{"compound": "CoCrI4", "space_group": "P2_12_12", "method": "r2SCAN+U+rVV10", "largest atomic moment [μB]": 3.72, "magnetisation [T]": 0.00, "lead of parallel spins over the best other order [meV per magnetic atom]": -31.4}
{"compound": "CuCdFe4O8", "space_group": "Cm", "method": "r²SCAN", "largest atomic moment [μB]": 3.81, "magnetisation [T]": 0.00, "lead of parallel spins over the best other order [meV per magnetic atom]": -140}
{"compound": "Rb2BaHfO4", "space_group": "P2/c", "method": "r²SCAN", "volume [Å³ per atom]": 18}
{"compound": "Na2CrMoS4", "space_group": "R-3m", "method": "r²SCAN", "largest atomic moment [μB]": 2.87, "magnetisation [T]": 0.47}
{"compound": "FeMoCl6", "space_group": "P2", "method": "r2SCAN+U+rVV10", "largest atomic moment [μB]": 4.03, "magnetisation [T]": 0.13, "lead of parallel spins over the best other order [meV per magnetic atom]": -77.6}
{"compound": "Mg2Al2SbN5", "space_group": "P1", "method": "r2SCAN+rVV10", "formation energy [eV per atom]": -1.0}
{"compound": "CsTlHgSe2", "space_group": "Pmc2_1", "method": "r2SCAN+rVV10", "density [g/cm³]": 7.00, "energy above competing phases [meV/atom]": 59, "cohesive energy [eV/atom]": 2.52}
{"compound": "UIrGe", "space_group": "Pnma", "method": "r²SCAN", "density [g/cm³]": 14.63, "energy above competing phases [meV/atom]": -103, "cohesive energy [eV/atom]": 6.25, "states at Fermi level [per eV per atom]": 0.49}